First-principles data

wurtzite CSi (+0.8% uniaxial strain parallel to [1-100]) was studied in EDIP (force field), where its E_strained − E_unstrained equals 0.788 meV/atom and its stress along the uniaxial loading direction (positive for tension) equals 3.046 GPa. Within GGA-PBEsol, BaSrTiTe4 [P21/m] is found to have a V/N of 35.0 Å^3/atom.